Simulation summary

Within r2SCAN+rVV10 with HSE06 band edges, Mg$_3$P$_2$O$_8$ (011) on YTaO$_4$ (001) is found to have a valence band offset ΔE$_v$ (positive if lower in YTaO$_4$) of 0.63 eV and a conduction band offset ΔE$_c$ (positive if lower in YTaO$_4$) of 2.25 eV.